Calculated properties

HSE06-D3(BJ) run on (101) surface of α-cristobalite SiO2 with 4.9 Q³ silanols/nm², band of the Hf-Cl stretch of Cl bonded to Hf (one mode per cell) at the reacting site after the step O-HfCl3* + H2 → O-HfHCl2* + HCl (earlier: HfCl4 binds at O-H and loses Cl as HCl), 1.6 nm² surface cell (remark: not checked against measurements; the product may have lower forms) finished: infrared intensity (per cell, field normal to the surface) = 37 km/mol
r²SCAN run on Au_i in amorphous Ir45Ta55, starting positions at the largest voids, after relaxation, mean over sites (remark: not checked against measurements; a learned potential made the glass) finished: solution energy (against bulk Au) = 0.72 eV, solution energy at the easiest hop's saddle (against bulk Au) = 2.47 eV
r²SCAN run on amorphous InGaZnO4, O atom (neighbours Ga at 1.89 Å (which has 4 O), Zn at 1.93 Å (4 O), In at 2.02 Å (4 O); 3.0 Å from the defect) at an O vacancy with one H 4.1 Å away (charge 0; as H on metal; the missing O was bonded to 2 In, 1 Ga and 1 Zn; the metals nearest to the vacant site are In at 1.9 Å, In at 2.1 Å, Zn at 2.2 Å, Ga at 3.3 Å and Ga at 3.4 Å) (remark: not checked against measurements; a learned potential made the glass; it may ionize in a larger cell; this form is never the stable one in HSE06) finished: isotropic ¹⁷O hyperfine coupling = -37.6 MHz, principal ¹⁷O hyperfine value (smallest in size) = -26.9 MHz, principal ¹⁷O hyperfine value (middle in size) = -27.2 MHz, principal ¹⁷O hyperfine value (largest in size) = -58.7 MHz
harmonic transition-state theory on r2SCAN+rVV10//rev-vdW-DF2 run on reaction AlH3(N(CH3)3)* → AlH3* + N(CH3)3* on Al/Cu-terminated θ-CuAl2(101) (remark: the same calculation in rev-vdW-DF2 missed its lab check on barriers; a bond is so stretched that an adsorbate may be little more than its pieces; the barrier may be far too high, as the path may not begin at the reactant's lowest pose; it probably has a faster way to split) finished: log10 of the forward rate constant in s⁻¹ (200 °C) = 5.4, log10 of the forward rate constant in s⁻¹ (300 °C) = 6.9, log10 of the forward rate constant in s⁻¹ (400 °C) = 7.9
r²SCAN run on Al [#225], vacancy-trapped argon, nearest neighbors of Ar: 12 Al finished: shortest Ar-Al distance = 2.96 Å, distance of Ar from the nearest ideal Al site (a vacated one) = 0.00 Å
PBEsol on r2SCAN geometries run on OH/H co-terminated Si(100)-(2×1), one of each per dimer, OH aligned on one side of the row, recoil ejection of SiH from the surface, COM kick to SiH along the outward normal, 3 Si-Si bonds to slab, group's Si at depth 2.04 Å from topmost atom, A_cell = 1.18 nm², T = 0 K (remark: the same calculation in r2SCAN missed its lab check on differences between elements' cohesive energies) finished: frozen-atom removal energy (to take neutral SiH far away with every atom frozen) = 6.95 eV
rev-vdW-DF2 run on Si(CH3)3(OC(CH3)(CHC(CH3)(O)))* dissociation to CH3* + Si(CH3)2(OC(CH3)(CHC(CH3)(O)))* on the (111) facet of copper (remark: this method missed its lab check) finished: activation barrier from the adsorbed reactant = 1.76 eV, energy of the transition state relative to the gas-phase reactant = 0.72 eV
r²SCAN run on ZB GaAs, Be substituting for Ga next to O substituting for As, charge 0, C3v symmetry, atom: the defect's Be, with 3 As as neighbours finished: on-site force constant (stiffest axis, with all other atoms held) = 9.74 eV/Å², on-site force constant (middle axis, with all other atoms held) = 9.74 eV/Å², on-site force constant (softest axis, with all other atoms held) = 2.86 eV/Å²
DLPNO-CCSD(T)/CBS//B3LYP-D4 plus ωB97M-V/SMD solvation with no outer waters run on aqueous-phase reaction of [Pt(C2H3O2)(H2O)3]⁺ with C2H3O2⁻ giving [Pt(C2H3O2)2(H2O)2] + H2O, ligand, in any protonation state: acetate (remark: the same calculation in ωB97M-V/SMD missed its lab check; the method's mean absolute error on like measurements is 9.5 log units) finished: log10 of the binding constant at 25 °C = 12.4
binary-encounter-Bethe (BEB) theory on G0W0 levels//ωB97X-D3(BJ) run on gaseous GeMe(NH2)3, name: triamino(methyl)germane (remark: not checked against measurements) finished: electron energy at the peak of the ionization cross section = 73 eV
DD-r2SCAN run on ferroelectric orthorhombic HfO2, C substituting for O, O site, CN = 3 (Hf), d_avg = 2.10 Å, M = 0 μB (q = 0), 1 μB (q = -1), metastable at q = -1 finished: mass-weighted displacement ΔQ between the charge states (0/-1) = 5.81 amu^½ Å, largest displacement of an atom between the charge states (0/-1) = 0.64 Å
r²SCAN run on Ar solute at the Σ7(21-30)[0001] STGB in hcp Ru, on the most open Ru site of the GB, 1 solute/0.61 nm² (remark: this method missed its lab check) finished: segregation energy from a substitutional site in bulk Ru (negative if bound) = -3.22 eV
r2SCAN on HSE06 geometries run on C-type Y2O3, Si substituting for Y next to an O vacancy defect, charge 0, spin 1/2, on the Y site with 6 O at a mean 2.28 Å, about C1 symmetry, nucleus: O with 1 Si at 1.69 Å and 3 Y at 2.42 to 2.47 Å, 1.69 Å from the atom with the most spin (remark: this charge is never the stable one) finished: quadrupole coupling eQVzz/h of ¹⁷O = -2.53 MHz, net spin on the atom (in its Voronoi cell) = 0.049 electrons
HSEsol run on 4H-SiC [#186], vanadium substituting for Si next to a C vacancy defect, most favourable atomic arrangement for each defect charge (remark: not checked against measurements) finished: lowest principal value of the elastic dipole (positive if it expands the crystal) (charge +1, Fermi level at the valence band top) = -5.0 eV, middle principal value of the elastic dipole (positive if it expands the crystal) (charge +1, Fermi level at the valence band top) = 2.1 eV, highest principal value of the elastic dipole (positive if it expands the crystal) (charge +1, Fermi level at the valence band top) = 2.1 eV
RPBE run on regular Si-N bond near the interface of nitrided SiO2 on the polar faces of 4H-SiC, 0.3 Å into the amorphous SiO2 from interface 1, the Si face, (0001), of 4H-SiC against nitrided SiO2, total charge 0, reaction: Si-N + NH3 → Si-NH2 + H-N (remark: one path at one site in one model; not checked against measurements) finished: reaction energy (final less initial state) = 1.93 eV
RPBE//rev-vdW-DF2 run on SiH2Cl on Si-terminated CoSi2(111) pre-covered with 3.4 EtCp nm⁻², supercell area of 1.49 nm² (remark: the same calculation in rev-vdW-DF2 missed its lab check on clean surfaces; the layer has a lower arrangement that the search missed; the clean surface's cell may differ in width) finished: change in adsorption energy from the clean surface (positive if weaker) = 0.95 eV
LC-ωPBE-D3(BJ)/SMD//B3LYP-D4 run on the aqueous cleavage of the Si-Ge bond of Si(GeH3)(OH)2-GeH3 (a cluster model of SiGe) by HF2⁻, 2 further explicit waters, etchant at 1 mol/L, associative path (remark: this method missed its lab check) finished: Gibbs energy of the product complex relative to the separated reactants (25 °C) = -85.5 kJ/mol
HSE run on zircon-type HfSiO4, Si antisite on the Hf site, overall spin moment 0 μB when the defect charge is 0, 1 μB when it is -1 (remark: such values missed their lab check) finished: relaxation energy (charge 0, from the geometry of charge -1) = 2.26 eV, Huang Rhys factor (charge 0, from the geometry of charge -1) = 50, effective phonon energy (charge 0, along the 0/-1 configuration coordinate) = 42 meV, relaxation energy (charge -1, from the geometry of charge 0) = 1.90 eV, Huang Rhys factor (charge -1, from the geometry of charge 0) = 74, effective phonon energy (charge -1, along the 0/-1 configuration coordinate) = 22 meV
r²SCAN run on NbC [Fm-3m], K migration by the vacancy mechanism, on Nb's site, paired with a vacancy of Nb finished: Bader charge of K (in the lowest state) = 0.62 e, magnetic moment of K (in the lowest state) = 0 μB, relaxation volume (in the lowest state) = 6.5 Å³, shortest K-C distance (in the lowest state) = 2.47 Å, shortest K-Nb distance (in the lowest state) = 3.04 Å
r2SCAN+rVV10 run on a shorted capacitor of polar (Pca21) ZrO2 (001) between Ti-ended TiN(111) electrodes, 8 cation planes thick, rock-salt TiN strained to fit the film, abrupt single-domain model, polarization counted from cubic fluorite, polarized from bottom to top, with one O moved from the film's outermost layer into the electrode at the top interface, one per 80 Å², neutral cell, planes counted from the interface that the polarization points away from (remark: not checked against measurements; an electrode reconstructed; the defect may be spread over several sites) finished: mean cation Bader charge in cation plane 7 = 2.48 e, mean cation Bader charge in cation plane 8 = 1.95 e
optB88-vdW//rev-vdW-DF2 run on SiH2I2 adsorbed on Co/Si-terminated CoSi(100) precovered with 5.1 I per nm², 1.17 nm² cell (remark: the same calculation in rev-vdW-DF2 missed its lab check on clean surfaces; it may split as it lands; the search may have missed a lower arrangement of the layer) finished: adsorption energy (negative if bound) = -0.50 eV
HSE06 ΔSCF on r2SCAN+rVV10 geometries run on zinc-blende ZnS(110) at one H2S per top Zn, of which 1/3 have split into SH and H, surface S atom (bonded to 2 H; donating an H bond to S; 1.9 Å above the adsorbate-free surface's top heavy atom) beside reacted HCl (split into Cl (on Zn) and H (on S)), θ = 0.82 nm⁻² (remark: its lab check passed, but had no case like this; the surface is metastable, as it has a lower form; other products may be lower) finished: core-level S 2p3/2 binding energy (from the vacuum level of the adsorbate-free surface, calibrated to one measured line) = 168.03 eV, core-level S 2p3/2 binding-energy shift (relative to the substrate's own line) = 1.67 eV
HSE06 on r2SCAN geometries run on amorphous In-Ga-Zn oxide (In:Ga:Zn = 5:1:6), In atom (neighbours O at 2.08, 2.11, 2.24, 2.26, 2.27 and 2.29 Å; nearest metal In at 3.07 Å; 2.6 Å from the defect) at interstitial H (charge +1; as a hydroxyl; nearest metals In at 2.4 Å, Zn at 2.5 Å, In at 2.6 Å, In at 2.7 Å and In at 3.0 Å) (remark: such values missed their lab check, which had only other elements; a learned potential made the glass) finished: quadrupole coupling C_Q of ¹¹⁵In = -256 MHz, field-gradient asymmetry η = 0.24
CCSD(T)//ωB97X-D3(BJ) run on gas-phase dissociative ionization e⁻ + Sb(OEt)3 → Sb(OEt)2 + OEt⁺ (rearranged) + 2 e⁻ (remark: not checked against measurements) finished: thermochemical threshold energy at 0 K = 9.71 eV
r2SCAN+rVV10 run on monoclinic (P21/c) Hf0.5Zr0.5O2 with Ba on 6.25% of the cation sites and compensating vacancies on 3.12% of the O sites, clamped to the polar phase's (001) plane at 0% biaxial strain, in its own lowest orientation, one quasi-random Hf15Zr15Ba2O62 cell (remark: not checked against measurements) finished: shortest edge of the pseudocubic cell = 5.035 Å, middle edge of the pseudocubic cell = 5.281 Å, longest edge of the pseudocubic cell = 5.297 Å
r²SCAN run on beta-Si3N4 [P63/m], Ge on Si's site next to O on N's site, in its lowest form at each charge (remark: not checked against measurements) finished: transition level above valence band (+1/-1) = 2.28 eV, pressure coefficient of the transition level's height above the valence band (+1/-1) = 4 meV/GPa, pressure coefficient of the transition level's depth below the conduction band (+1/-1) = 10 meV/GPa
LC-ωPBE-D3(BJ)/SMD//B3LYP-D4 run on aqueous reaction of water with Si(NH2)3-N(SiH3)2 (a model cluster for silicon nitride) that breaks the Si–N bond with the help of H2PO4⁻, 3 added explicit waters, c(etchant) = 1 mol/L, along the associative path (remark: this method missed its lab check; another of the molecules may react from a side branch more easily; a lower path may exist; ωB97M-V's Si-N barriers are far below those from measured etch rates) finished: Gibbs energy barrier at 25 °C (largest rise from the reactants or any minimum reached first) = 45.2 kJ/mol, log10 of the Eyring rate per bond in s⁻¹ (25 °C, 1 mol/L of etchant) = 4.9
r2SCAN ΔSCF on r2SCAN+rVV10 geometries run on clean TiN(100), surface Ti atom (bonded to 5 N, and to Si of the adsorbate; 0.1 Å below the adsorbate-free surface's top heavy atom) beside reacted SiBr4 (split into Br3Si (on Ti) and Br (on Ti)), θ = 0.86 nm⁻² (remark: its lab check passed, but had no case like this; its calibration, in a metal, may not carry over; other products may be lower) finished: core-level Ti 2p3/2 binding energy (from the Fermi level, calibrated to one measured line) = 454.79 eV
r2SCAN+rVV10 run on Hf0.5Zr0.5O2 (polar orthorhombic Pca2₁) doped with Be on 3.12% of the cation sublattice and charge-balanced by vacancies on 1.56% of O sites, coherent with the (001) plane of the polar phase at -2% biaxial strain, in its own most stable orientation, one SQS supercell (Zr16Hf15BeO63) (remark: not checked against measurements) finished: calculated band gap (counting any defect levels) = 4.29 eV
ωB97X-D3(BJ) run on MoH3Cl + AlH3 → MoH4 + AlH2Cl (gas-phase ligand exchange) finished: Mo-Cl distance (reacting bond in the first reactant) = 2.23 Å, Mo-Cl Mayer bond order (reacting bond in the first reactant) = 1.09, Hirshfeld charge on the Mo in the first reactant = 0.55 e, Al-H distance (reacting bond in the second reactant) = 1.59 Å, Al-H Mayer bond order (reacting bond in the second reactant) = 0.95, Hirshfeld charge on the Al in the second reactant = 0.49 e
r²SCAN run on monoclinic (P21/c) ZrO2 with Be on 3.12% of the cation sites and compensating vacancies on 1.56% of the O sites, clamped to the polar phase's (001) plane at 0% biaxial strain, in its own lowest orientation, one quasi-random Zr31BeO63 cell (remark: not checked against measurements) finished: energy relative to the polar Pca21 film = -51.0 meV per formula unit
HSE run on corundum (Al2O3), N substituting for O, overall spin moment 0 μB when the defect charge is +3, 1 μB when it is +2 (remark: it has rearranged away from the named sites; a lower electronic state was found; such values missed their lab check) finished: emission width at 0 K (electron capture at charge +3) = 1.15 eV